First-principles data

Crystal & Space group & Case & Theory & Result & experimental value \\
\hline
La2 O5 Re1 & I4/m & - & GGA-PBEsol & volumetric mass density 7.67 g cm⁻³; signed distance to the hull of all other phases (positive above) -32 meV per atom & - \\
Co3 Ge2 Si1 & P1 & - & r²SCAN & volumetric mass density 8.42 g cm⁻³; signed distance to the hull of all other phases (positive above) 79 meV per atom; cohesion energy 4.58 eV/atom; total density of states (TDOS) at EF 0.20 per eV per atom & - \\
K3 Rb3 S4 Se2 & P-62m & - & r2SCAN+rVV10 & volumetric mass density 2.75 g cm⁻³; signed distance to the hull of all other phases (positive above) 5 meV per atom; cohesion energy 3.03 eV/atom & - \\
Ge3 Se1 Te2 & P-3m1 & - & r2SCAN+rVV10 & volumetric mass density 6.21 g cm⁻³; signed distance to the hull of all other phases (positive above) 64 meV per atom; cohesion energy 3.38 eV/atom & - \\
ilmenite-type CdSnO3 & - & - & r2SCAN+rVV10 & volumetric mass density 7.20 g cm⁻³; signed distance to the hull of all other phases (positive above) 7 meV per atom; cohesion energy 4.38 eV/atom & CdSnO3 (perovskite type, Pnma): density 7.615 g/cm³ (X-ray cell volume) \\
O15 Sb5 Ta3 & Pnc2 & - & r2SCAN+rVV10 & volumetric mass density 7.00 g cm⁻³; signed distance to the hull of all other phases (positive above) 72 meV per atom; cohesion energy 5.73 eV/atom & - \\
rock-salt BaTe & Fm-3m & - & r2SCAN+rVV10 & volumetric mass density 5.10 g cm⁻³; signed distance to the hull of all other phases (positive above) -314 meV per atom; cohesion energy 4.48 eV/atom & density 5.13 g/cm³ (298 K), cohesive energy 707 kJ/mol (heats of formation) \\
Mg2 N3 Nb1 & C2/c & - & r²SCAN & volumetric mass density 4.14 g cm⁻³; signed distance to the hull of all other phases (positive above) -165 meV per atom; cohesion energy 5.28 eV/atom & - \\
Be1 Ce2 Rh6 & Fm-3m & - & r²SCAN & volumetric mass density 10.67 g cm⁻³; signed distance to the hull of all other phases (positive above) -9 meV per atom; cohesion energy 5.64 eV/atom; total density of states (TDOS) at EF 0.89 per eV per atom & - \\
Nb3 Sn2 Ti3 & R32 & - & r²SCAN & volumetric mass density 7.48 g cm⁻³; signed distance to the hull of all other phases (positive above) 44 meV per atom; cohesion energy 5.24 eV/atom; total density of states (TDOS) at EF 1.25 per eV per atom & - \\
Ca3 Ga2 N4 & C2/c & - & r²SCAN & volumetric mass density 4.27 g cm⁻³; signed distance to the hull of all other phases (positive above) -37 meV per atom; cohesion energy 4.38 eV/atom & density 4.211 g/cm³ (α, monoclinic, X-ray density) \\
Ag1 Au2 Cu1 & P4/mmm & - & r²SCAN & volumetric mass density 14.72 g cm⁻³; signed distance to the hull of all other phases (positive above) -2 meV per atom; cohesion energy 3.47 eV/atom; total density of states (TDOS) at EF 0.27 per eV per atom & - \\
InS & I4/mmm & - & r2SCAN+rVV10 & volumetric mass density 5.54 g cm⁻³; signed distance to the hull of all other phases (positive above) 23 meV per atom; cohesion energy 3.55 eV/atom & InS (Pnnm): density 5.18 g/cm³ \\
Hf2Ni & I4/mcm & - & r²SCAN & volumetric mass density 12.98 g cm⁻³; signed distance to the hull of all other phases (positive above) 13 meV per atom; cohesion energy 6.11 eV/atom; total density of states (TDOS) at EF 0.65 per eV per atom & - \\
Fe2P5O16 & P2/c & - & r²SCAN & volumetric mass density 2.79 g cm⁻³; signed distance to the hull of all other phases (positive above) 32 meV per atom; cohesion energy 5.23 eV/atom; total density of states (TDOS) at EF 0.15 per eV per atom & - \\
K7LiCa8Bi8Cl48 & P-3 & no spin & HSEsol & volumetric mass density 2.94 g cm⁻³ & - \\